{"formula": "ordered GeS₀.₅Se₀.₂₅Te₀.₂₅", "sg": "P2₁/m", "case": "(010) slab, slab thickness = 5.9 Å", "xc": "DFT-HSE06", "remark": "doubtful: it includes the strain energy of another functional's geometry", "surface formation energy [J/m²]": 0.23}
{"formula": "ScRhSi₃", "sg": "Cmmm", "case": "(100) slab, slab thickness = 7.8 Å", "xc": "r2SCAN+rVV10", "remark": "doubtful: it includes the strain energy of another functional's geometry", "surface formation energy [J/m²]": 1.71}
{"formula": "MgPt₂In", "sg": "I4/mmm", "case": "(100) slab, slab thickness = 8.3 Å", "xc": "DFT-PBEsol", "surface formation energy [J/m²]": 1.35}
{"formula": "Ti4CoSn", "sg": "P4/mcc", "case": "(101) surface, 6.0 Å film", "xc": "r2SCAN+rVV10", "surface formation energy [J/m²]": 1.80}
{"formula": "ordered LiTe₀.₅S₁.₅", "sg": "P2₁/c", "case": "(010) slab, slab thickness = 5.7 Å", "xc": "MACE-MPA-0 (machine-learned potential)", "surface formation energy [J/m²]": 0.43}
{"formula": "La₃Al₂Sn₂", "sg": "Immm", "case": "(010) slab, slab thickness = 11.4 Å", "xc": "PET-OMAD-S (machine-learned potential)", "surface formation energy [J/m²]": 0.84}
{"formula": "Nb8Rh", "sg": "I4/mmm", "case": "(110) surface, 13.7 Å film", "xc": "DFT (LDA)", "remark": "doubtful: it includes the strain energy of another functional's geometry", "surface formation energy [J/m²]": 2.85}
{"formula": "RhPt8Pd2", "sg": "C2/m", "case": "(100) surface, 13.6 Å film", "xc": "DFT (LDA)", "remark": "doubtful: it includes the strain energy of another functional's geometry", "surface formation energy [J/m²]": 2.37}